{"compound": "InGaZnO4", "space_group": "P2/m", "system": "N on O's site next to Si on Ga's site, Ga and Zn ordered in rows, charge 0, C1 symmetry, atom: the defect's N, with 1 Si, 1 Ga and 2 Zn as neighbours", "method": "DFT (r2SCAN)", "on-site force constant (stiffest axis, with all other atoms held) [eV/Å²]": 33.5, "on-site force constant (middle axis, with all other atoms held) [eV/Å²]": 17.6, "on-site force constant (softest axis, with all other atoms held) [eV/Å²]": 10.4}
{"compound": "Si-terminated C49 TiSi2(110) with a flat, clean surface", "system": "cut with its top layer 0.40 Å above the next (Si) layer, primitive surface cell", "method": "r2SCAN + Boltzmann transport", "remark": "this method missed its lab check on pure metals", "diffuseness 1 - p of electron scattering (share of drift momentum lost, 0 if specular)": 0.880, "added resistivity times thickness per surface of a thick film (averaged over current directions) [μΩ cm nm]": 49.82, "added resistivity times thickness per surface of a thick film (current along [001]) [μΩ cm nm]": 25.14, "added resistivity times thickness per surface of a thick film (current along [1-10]) [μΩ cm nm]": 74.44, "diffuseness 1 - p of electron scattering (share of drift momentum lost, 0 if specular) (before relaxation)": 0.863, "added resistivity times thickness per surface of a thick film (if it were fully diffuse) [μΩ cm nm]": 56.64}
{"compound": "ZrO2 (polar orthorhombic, Pca2_1) co-doped with Al on 6.25% and Gd on 6.25% of cation sites, with charge-compensating vacancies on 3.12% of the O sublattice", "system": "fully relaxed, single Zr28Al2Gd2O62 SQS", "method": "r2SCAN+rVV10", "remark": "a more distorted form of the stress-free polar phase is lower", "effective coordination number of Al": 5.3, "mean bond length of Al [Å]": 1.918, "effective coordination number of Zr": 6.4, "mean bond length of Zr [Å]": 2.133, "effective coordination number of Gd": 6.2, "mean bond length of Gd [Å]": 2.283}
{"compound": "copper at the coincidence interface joining Ru(0001) to a graphene bilayer", "system": "area per solute 0.82 nm², commensurate at 13:16 surface cells, twist angle of 13.9°, in-plane strains of -1% and -1% in the graphene", "method": "rev-vdW-DF2", "remark": "not checked against measurements; an idealized interface, with no sites tried inside the graphene", "segregation energy from a substitutional site in bulk Ru (negative if bound) (most stable site) [eV]": -1.00}
{"compound": "2×1-reconstructed Si(100) with both atoms of each dimer terminated by one Cl apiece", "system": "reaction PH2(tBu) → PH(tBu)* + H* (opening one of the surface's Si-Si bonds; PH2(tBu) = (tert-butyl)phosphine), 1.18 nm² periodic slab, gas held at 10 Pa", "method": "transition-state theory on rev-vdW-DF2//r2SCAN+rVV10", "remark": "this method missed its lab check on sticking probabilities; the product can fall back, so it assumes a further step that takes 1 s; with estimated vibrations", "log10 of the net rate per site in s⁻¹, ignoring competing reactions (150 °C)": -19.8, "log10 of the net rate per site in s⁻¹, ignoring competing reactions (250 °C)": -18.8, "log10 of the net rate per site in s⁻¹, ignoring competing reactions (350 °C)": -18.1, "log10 of the net rate per site in s⁻¹, ignoring competing reactions (450 °C)": -17.6}
{"compound": "Br/W(110) adlayer system with atomic Br", "system": "cell cross-section 1.14 nm^2", "method": "optB88-vdW//rev-vdW-DF2", "mean formation energy per adsorbate (8.8 per nm², against Br2(g)) [eV]": -2.23, "mean formation energy per adsorbate (10.5 per nm², against Br2(g)) [eV]": -1.95}
{"compound": "germanium (Ge)", "system": "nearest-neighbor V_{Ge}–Bi_{Ge} pair, spin state with total moment 2 μB for defect charge -1 and 1 μB for defect charge -2", "method": "HISS", "remark": "the spin is unsure; such values missed their lab check", "relaxation energy (charge -1, from the geometry of charge -2) [eV]": 0.11, "Huang Rhys factor (charge -1, from the geometry of charge -2)": 8.5, "effective phonon energy (charge -1, along the -1/-2 configuration coordinate) [meV]": 13, "relaxation energy (charge -2, from the geometry of charge -1) [eV]": 0.12, "Huang Rhys factor (charge -2, from the geometry of charge -1)": 8.6, "effective phonon energy (charge -2, along the -1/-2 configuration coordinate) [meV]": 14}
{"compound": "copper at the coincidence-lattice interface between Ru(0001) and the O-terminated (0001) face of α-quartz SiO2", "system": "interfacial solute density of one atom per 0.82 nm², 13:4 surface cells in coincidence at 13.9°, SiO2 side strained by -0.9% and -0.9%", "method": "DFT (r2SCAN)", "remark": "not checked against measurements; an idealized interface, with no sites tried inside the SiO2; the fracture surfaces are metastable; the bare oxygen-rich face may have a lower form", "free-surface segregation energy from a substitutional site in bulk Ru (negative if bound) (solute on the Ru fracture surface) [eV]": -0.97}
{"compound": "the reaction CH3C(CH2)CH2* + O* → tmm* + OH* on Mo(111)", "system": "tmm: trimethylenemethane", "method": "RPBE//rev-vdW-DF2", "remark": "not checked against measurements", "reaction energy (each species adsorbed separately) [eV]": 0.01}
{"compound": "amorphous SiO2 with 4.1 OH per nm²", "system": "etch step (*O)2SiF2 + HBr(g) → (*O)SiBrF2 + *OH (HBr breaking the Si-O back bond; once the site has reacted with 1 HF), at the Si that starts bonded to F at 1.57, F at 1.58, O at 1.60 and O at 1.61 Å, whose 1.61 Å bond breaks, 1.45 nm² cell", "method": "transition-state theory on RPBE//r2SCAN+rVV10", "remark": "r2SCAN+rVV10 missed its lab check on barriers; one patch of a glass that a learned potential made; one site of one small amorphous model; the surface is metastable, as it has a lower form", "log10 of the rate of crossing the barrier in s⁻¹ (from the gas at 1 Torr, per free site, 25 °C)": -21.5, "log10 of the rate of crossing the barrier in s⁻¹ (from the gas at 1 Torr, per free site, 250 °C)": -11.4, "log10 of the rate of crossing the barrier in s⁻¹ (from the gas at 1 Torr, per free site, 600 °C)": -6.0}
{"compound": "substitutional N on the O site in amorphous In-Zn-O (In:Zn = 2:1)", "system": "site: O, original coordination: 4 In (2.10, 2.18, 2.26, 2.26 Å)", "method": "hybrid DFT (HSE06)", "remark": "a learned potential made the glass; not checked against measurements, and a related check on crystals missed; one site in one model", "reaction energy of filling the O vacancy (negative if favourable) (from ½N2, charge 0 when empty and -1 when filled, Fermi level at the conduction band minimum) [eV]": 1.24, "reaction energy of filling the O vacancy (negative if favourable) (from ½N2, charge +2 when empty and -1 when filled, Fermi level at the conduction band minimum) [eV]": 2.01}
{"compound": "single In atom on suspended 1H-MoS2 monolayer with a 21.8° 5-7 tilt grain boundary having Mo-Mo bonds", "system": "relaxed adsorption geometry", "method": "r2SCAN+rVV10", "remark": "this method missed its lab check", "distance from the sheet's mid-plane [Å]": 3.14}
{"compound": "gas-phase ligand exchange between Si(CH3)4 and SiH2Cl2 to form SiCl(CH3)3 and SiH2ClCH3", "method": "ωB97X-D3(BJ)", "reaction entropy at 298 K and 1 bar [J/(mol K)]": 18.3, "zero-point contribution to the reaction enthalpy [kJ/mol]": 0.1}
{"compound": "gas-phase dissociative electron attachment e⁻ + NsBu2 → CH3CH2CH(CH3)NC(CH3)CH2CH3 + H⁻", "system": "parent molecule: di-sec-butylaminyl radical", "method": "r2SCAN-D4//ωB97X-D3(BJ)", "remark": "not checked against measurements", "thermochemical threshold energy at 0 K [eV]": 0.68}
{"compound": "the gas-phase dissociation GaMe3(AsH3)⁺ → GaMe2(AsH3) + CH3⁺", "method": "ωB97M-V//ωB97X-D3(BJ)", "remark": "not checked against measurements", "dissociation energy at 0 K [eV]": 4.96}
{"compound": "gas-phase dissociative ionization e⁻ + GaMe(NMe2) → GaMe⁺ + NMe2 + 2 e⁻", "method": "B2GP-PLYP-D3(BJ)//ωB97X-D3(BJ)", "remark": "not checked against measurements", "thermochemical threshold energy at 0 K [eV]": 9.39}
{"compound": "gas-phase reaction Rh(Me-amd)(CO)2 + NH3 → Rh(NH2)(CO)2 + HMe-amd", "system": "Me-amd: N,N'-dimethylacetamidinato", "method": "transition-state theory on PBE0-D3(BJ)", "remark": "not checked against measurements; the saddle lies below the separated products; the reactants first form a complex; the barrier from the reactants' complex may be much higher", "log10 of the rate per molecule in s⁻¹ under 100 Pa of the co-reactant (200 °C)": -5.4, "log10 of the rate per molecule in s⁻¹ under 100 Pa of the co-reactant (300 °C)": -2.9, "log10 of the rate per molecule in s⁻¹ under 100 Pa of the co-reactant (400 °C)": -1.1}
{"compound": "appearance of H⁺ from gaseous SiH3(SH) under electron impact (co-products: SiH2(SH) + 2 e⁻)", "method": "CCSD(T)//ωB97X-D3(BJ)", "remark": "not checked against measurements", "thermochemical threshold energy at 0 K [eV]": 17.42}
{"compound": "gas-phase dissociative ionization e⁻ + GaMe3 → GaMe2⁺ + CH3 + 2 e⁻", "method": "CCSD(T)//ωB97X-D3(BJ)", "remark": "not checked against measurements", "thermochemical threshold energy at 0 K [eV]": 9.22}
{"compound": "gaseous Mo(iPrCp)", "system": "name: (isopropylcyclopentadienyl)molybdenum", "method": "ωB97M-V//ωB97X-D3(BJ)", "electronic energy of the doublet relative to the sextet [eV]": 0.17, "electronic energy of the quartet relative to the sextet [eV]": 0.25}
{"compound": "isolated neutral Ne–Sr atom pair", "system": "lowest potential curve found, separated-atom asymptote set to zero", "method": "scalar-relativistic LDA", "remark": "not checked against measurements", "interaction energy (0.2 Å apart) [eV]": 7304.6, "interaction energy (0.25 Å apart) [eV]": 4598.7, "interaction energy (0.3 Å apart) [eV]": 3014.0, "interaction energy (0.35 Å apart) [eV]": 2052.0, "interaction energy (0.4 Å apart) [eV]": 1450.2, "interaction energy (0.45 Å apart) [eV]": 1060.6}
{"compound": "amorphous Al2O3 with 7.2 OH per 100 Å² of surface", "system": "reaction [C2H3O2]* + HfCl4 → Cl* + [C2H3O2]HfCl3* at a full inhibitor layer of acetic acid (bound by AcOH + OH* → C2H3O2* + H2O; 5.4 per nm²), 1.11 nm² periodic slab, gas held at 10 Pa", "method": "transition-state theory on optB88-vdW//r2SCAN+rVV10", "remark": "not checked against measurements; one patch of a glass that a learned potential made; the product can fall back, so it assumes a further step that takes 1 s; the reference layer relaxed to a lower form; the slab has a lower form; with estimated vibrations", "log10 of the net rate per site in s⁻¹, ignoring competing reactions (150 °C)": -24.5, "log10 of the net rate per site in s⁻¹, ignoring competing reactions (250 °C)": -19.8, "log10 of the net rate per site in s⁻¹, ignoring competing reactions (350 °C)": -17.9}
{"compound": "bare Ru(0001)", "system": "reaction [C6H6N]* + Ru(C6H6)(chd) → [C6H6N]Ru(C6H6)* + chd (Ru(C6H6)(chd) = (benzene)(1,3-cyclohexadiene)ruthenium) at a full inhibitor layer of aniline (bound by aniline → C6H6N* + ½ H2; 1.9 per nm²), 1.57 nm² cell, gas at 10 Pa", "method": "transition-state theory on rev-vdW-DF2//r2SCAN+rVV10", "remark": "not checked against measurements; a spectator ligand has slipped on or left its metal; from a constrained structure, not a true saddle; the true top may be higher; with estimated vibrations", "log10 of the net rate per site in s⁻¹, ignoring competing reactions (150 °C)": -8.0, "log10 of the net rate per site in s⁻¹, ignoring competing reactions (250 °C)": -6.7, "log10 of the net rate per site in s⁻¹, ignoring competing reactions (350 °C)": -5.8}
{"compound": "polar Pca2₁ ZrO2 containing Ba on 3.12% of cation sites together with compensating O-site vacancies on 1.56% of O sites", "system": "polar-phase (111) in-plane lattice, ε∥ = 0%, this phase in its lowest-energy epitaxial orientation, single quasirandom Zr31BaO63 supercell", "method": "DFT (LDA)", "remark": "not checked against measurements", "shortest edge of the pseudocubic cell [Å]": 5.018, "middle edge of the pseudocubic cell [Å]": 5.052, "longest edge of the pseudocubic cell [Å]": 5.232}
{"compound": "isolated neutral Cl–Rb atom pair", "system": "lowest-lying state found, unrestricted orbitals", "method": "scalar-relativistic r2SCAN", "net number of unpaired spins (0.2 Å apart)": 0.00, "net number of unpaired spins (0.25 Å apart)": 0.00, "net number of unpaired spins (0.3 Å apart)": 0.00, "net number of unpaired spins (0.35 Å apart)": 0.00, "net number of unpaired spins (0.4 Å apart)": 0.00, "net number of unpaired spins (0.45 Å apart)": 0.00}
{"compound": "amorphous InGaZnO_x (In/Ga/Zn molar ratio 2/1/2)", "system": "O atom (neighbours Zn at 1.90 Å (which has 5 O), Zn at 1.92 Å (4 O), In at 2.06 Å (5 O)), no defects, quench #4, broadening = 1 eV, energy calibrated to expt. ZnO peak", "method": "LAK with a full core hole on r2SCAN geometries", "remark": "not checked against measurements; a learned potential made the glass", "peak cross-section of the O K-edge absorption (1st of 3 peaks) [Mb]": 0.87, "peak cross-section of the O K-edge absorption (2nd of 3 peaks) [Mb]": 1.09, "peak cross-section of the O K-edge absorption (3rd of 3 peaks) [Mb]": 0.39}
{"compound": "aqueous half-reaction [MoOCl(OH)2(H2O)2] + H⁺ + e⁻ ⇌ [MoCl(OH)3(H2O)2]", "method": "ωB97M-V/SMD//B3LYP-D4 with no outer waters", "remark": "this method missed its lab check; the method's mean absolute error on like measurements is 0.49 V", "standard reduction potential vs SHE [V]": -0.08}
{"compound": "amorphous InGaZnO_x (In/Ga/Zn molar ratio 3/1/2)", "system": "O atom (bonded to 3 In at 2.07 to 2.14 Å), pristine, quenched model 4", "method": "DFT (r2SCAN)", "remark": "such values missed their lab check; a learned potential made the glass", "quadrupole coupling C_Q of ¹⁷O [MHz]": 2.65, "field-gradient asymmetry η": 0.82}
{"compound": "clean silicon (001) surface with a 2×1 reconstruction", "system": "reaction As (second layer) + Si (top layer) → As (top layer) + Si (second layer) (direct exchange between the top two layers; the two bonded atoms swap places directly, with no adatom or vacancy to help), periodic surface cell, 2.36 nm²", "method": "rev-vdW-DF2//r2SCAN+rVV10", "remark": "not checked against measurements; a bare dimer is flat rather than buckled in some state", "reaction energy [eV]": -0.83}
{"compound": "a Si dangling bond (backed by two N and one O) with added H near the interface of Si4O5N2 on Si(001)", "system": "4.1 Å into the amorphous Si4O5N2 from interface 1", "method": "hybrid DFT (HSE06)", "remark": "one site in one model; shallow levels aren't counted; a lower structure may be missing", "stable charge across the gap of Si [e]": 0.00}
{"compound": "intermediate in the aqueous cleavage of the B-O bond of B(OH)2-OSi(OH)3 (a cluster model of borosilicate glass) by OH⁻ with N(CH3)4⁺", "system": "3 further explicit waters, etchant at 1 mol/L, its parts already together, associative path; at this point: adduct", "method": "B3LYP-D4/C-PCM", "B-O distance (bond to the leaving group) [Å]": 1.466}
{"compound": "amorphous In-Zn-O with In:Zn = 1:3", "system": "Zn atom (neighbours O at 2.08, 2.09, 2.12, 2.12 and 2.18 Å; H at 1.89 Å; nearest metal Zn at 2.82 Å; 1.89 Å from the defect) at interstitial H (charge 0; as H on metal; nearest metals Zn at 1.9 Å, Zn at 2.2 Å, Zn at 2.7 Å, Zn at 2.7 Å and Zn at 2.9 Å)", "method": "HSE06 on r2SCAN geometries", "remark": "a learned potential made the glass; the isotropic part lacks core polarization; this form is never the stable one in HSE06", "isotropic ⁶⁷Zn hyperfine coupling [MHz]": -20.9, "principal ⁶⁷Zn hyperfine value (smallest in size) [MHz]": -10.6, "principal ⁶⁷Zn hyperfine value (middle in size) [MHz]": -25.2, "principal ⁶⁷Zn hyperfine value (largest in size) [MHz]": -27.0}